First-principles data

GaN, N vacancy defect neighboring P on the N site, charge +3, atom: N with 4 Ga at 1.88 to 2.03 Å, 3.2 Å from the defect / HSE06 ΔSCF on r2SCAN geometries (remark: such values missed their lab check) / N 1s core-level shift (CLS) referenced to the ideal bulk crystal 1.34 eV
amorphous oxide with a metal composition of In:Ga:Zn = 1:3:2, Ga atom (neighbours O at 1.80, 1.81, 1.89 and 1.89 Å; nearest metal Ga at 3.09 Å; 2.49 Å from the defect) at interstitial H (charge 0; as H on metal; nearest metals Zn at 1.9 Å, Zn at 2.5 Å, Ga at 2.5 Å, Zn at 2.7 Å and Ga at 3.0 Å) / HSE06 on r2SCAN geometries (remark: a learned potential made the glass; the structure isn't a minimum in HSE06; this method's Ga and In couplings were 30 to 70% too small in two measured radicals; the isotropic part lacks core polarization; this form is never the stable one in HSE06) / A_iso(⁶⁹Ga) -45.5 MHz / ⁶⁹Ga principal hyperfine coupling (smallest in magnitude) -44.4 MHz / ⁶⁹Ga hyperfine tensor eigenvalue of second-largest magnitude -45.3 MHz / ⁶⁹Ga hyperfine principal value (largest in magnitude) -46.7 MHz
naldrettite (Pd2Sb), r2SCAN cell and atomic positions, with b > c > a / LAK / average Fermi velocity 5.59 ×10⁵ m/s
bare W(110), reaction Hf(OiPr)4 → C12H27HfO4* + H* (by C-H scission; Hf(OiPr)4 = tetraisopropoxohafnium) at a full inhibitor layer of bis(dimethylamino)dimethylsilane (bound by SiMe2(NMe2)2 → SiC4H12N* + C2H6N*; 1.3 per nm²), 1.48 nm² cell, gas at 10 Pa / transition-state theory on r2SCAN+rVV10 (remark: not checked against measurements; an unconfirmed saddle; assumes that the H is carried off; the inhibitors move aside, over an unknown barrier; with estimated vibrations) / log₁₀ of the net reaction rate per surface site (s⁻¹) at 150 °C, side reactions ignored -10.0 / log₁₀ of the net reaction rate per surface site (s⁻¹) at 250 °C, side reactions ignored -9.3 / log₁₀ of the net reaction rate per surface site (s⁻¹) at 350 °C, side reactions ignored -8.8
Cl on O's site in a stack of monoclinic ZrO2(010) between TiN(001) electrodes with 5.5 more O per nm², 2.1 Å from the electrode's outer plane at interface 1, at a site bonded to 1 Ti + 2 Zr, 9.2×10¹³ per cm² / DFT-PBEsol (remark: one site in one model) / number of electrons transferred from the defect to the electrode (Bader) 0.36 / charge state of the Cl atom by Bader charge partitioning -0.65 e
m-HfO2, interstitial C, net charge +4 e / DFT (r2SCAN) / avg. Bader charge (2 O sites, 3.2 Å from defect center) -1.35 e / avg. Bader charge (2 O sites, 3.3 Å from defect center) -1.32 e / atoms-in-molecules (AIM) charge of one oxygen atom 3.6 Å from the defect's center -1.36 e / atoms-in-molecules (AIM) charge of one oxygen atom 4.2 Å from the defect's center -1.31 e
reaction Ni(EtCp)* + H* → Ni* + EtCpH* on Ni/Si-terminated NiSi(111), EtCpH: 1-ethylcyclopentadiene / r2SCAN+rVV10//rev-vdW-DF2 (remark: the same calculation in rev-vdW-DF2 missed its lab check; the saddle is only one stage's, and another may be higher; DFT didn't follow the whole path) / activation energy relative to the separately adsorbed reactants 2.13 eV
reactant complex of the gas-phase reaction Si(CH3)2(N(CH3)2)2 + Si(O)(OSiH3)2 → Si(CH3)2(N(CH3)2)(OSi(OSiH3)2(N(CH3)2)), singlet; second reactant: a molecular model of a silanone, which is an Si=O; surface modeled: silica / ωB97M-V//ωB97X-D3(BJ) (remark: not checked against measurements) / relative enthalpy at 298 K (vs. separated reactants) -184.3 kJ mol⁻¹